| Compound | Case | Functional | net Bader charge of the reacting Cu atom at the TS [e] | net Bader charge of the reacting Ru atom at the TS [e] | net Bader charge of the reacting C atom at the TS [e] |
|---|---|---|---|---|---|
| pristine Cu(111) | reaction Ru(chd)(CO)3 → Ru(chd)(CO)2* + CO* (Ru(chd)(CO)3 = tricarbonyl(1,3-cyclohexadiene)ruthenium), 0.88 nm² supercell | r2SCAN+rVV10 | 0.13 | 0.66 | 0.72 |